DFT results

Cl on O's site next to N on O's site in beta-Ga2O3 [C2/m] (in its lowest form at each charge) was studied in HSE06 (remark: not checked against measurements), where its charge-state +1 relaxation volume, Fermi level pinned to the valence band edge equals 12.0 Å³ and its relaxation volume of the defect with charge +1, electron chemical potential at the CBM equals 19.4 Å³.